First-principles data

1. a free-standing (010) film of 6 cation layers cut from non-polar orthorhombic (Pbcn) ZrO2, indexed on a 5.0 × 5.6 × 5.2 Å cell, with 2 H2O taken up on each face per 26 Å² cell: r2SCAN+rVV10 (remark: this method missed its lab check; the Pbcn crystal isn't quite a minimum; the bare film is only metastable; it may have no barrier to the lower form; only metastable) binding energy per adsorbed H2O relative to the pristine film (negative for favorable binding) -2.329 eV
2. isolated slab with 5 metal-atom layers built from bulk P42/nmc Hf0.5Zr0.5O2 in the (101) orientation, indices in the a, b, c = 3.6, 3.6, 5.2 Å setting, Hf/Zr alternating plane by plane, after adsorption of 4 HF per side per 45 Å² cell: LDA on r2SCAN+rVV10 geometries (remark: not checked against measurements; the bare film is only metastable; it may have no barrier to the lower form; only metastable) binding energy per adsorbed HF relative to the pristine film (negative for favorable binding) -1.811 eV
3. substrate-free HfO2 film with a thickness of 6 cation layers, cut parallel to the (101) plane of the polar Pca21 crystal, P along c, adsorption of 1 OH⁻ on the P+ surface and 1 H⁺ on the P− surface per 36 Å²: LDA on r2SCAN+rVV10 geometries (remark: not checked against measurements; the bare film is only metastable) ΔE per surface charge pair added by H2O uptake, vs. the bare slab (negative if favorable) -3.542 eV
4. unsupported (0001) nanosheet of 6 cation layers taken from the wurtzite polymorph of ZnO (P6_3mc), (2×2) cell, NH2⁻(ads) on the (+) face, H⁺(ads) on the (−) face, 4 of each per 36 Å²: LDA on r2SCAN+rVV10 geometries (remark: not checked against measurements; includes the effect of the field from its faces' net charge; the bare film is only metastable) ΔE per surface charge pair added by NH3 uptake, vs. the bare slab (negative if favorable) -1.036 eV